Within r2SCAN, the B-H pair (interstitial B and interstitial H) in Mo (space group Im-3m) (108-site supercell, 3.88 Å apart, sharing no host neighbours, B beside 6 Mo, H beside 4 Mo) (remark: not checked against measurements) is found to have a binding energy (positive if they attract) of 0.068 eV. Within PBEsol on rescaled r2SCAN geometries, the Ti_Cu–F_Cu defect pair in Cu (space group Fm-3m) (separated by 1.90 Å, their lattice sites by 2.53 Å, 4 host atoms adjacent to both, 108-site supercell) (remark: the same calculation in r2SCAN missed its lab check on indium's pairs in Cu and Ag) is found to have a binding energy (positive if they attract) of 0.767 eV. The F-H complex (off-center substitutional F at the Ru site, interstitial H) in Ru (space group No. 194) (supercell size: 96 sites) was studied in RPBE on rescaled r2SCAN geometries (remark: not checked against measurements; may include binding to the vacancy beside F; the interaction reaches far, so further shells and periodic images may matter), where its binding energy (of the most stable configuration found, positive if they attract) equals 0.417 eV. The interstitial-substitutional H-S pair, with S replacing Al and displaced from the ideal lattice site, in Al (space group Fm-3m) (108-site cell, pair separation 2.65 Å, 2 common host neighbours, H with 4 and S with 3 Al neighbours) was studied in RPBE on rescaled r2SCAN geometries (remark: not checked against measurements; may include binding to the vacancy beside S), where its binding energy (positive if they attract) equals 0.124 eV.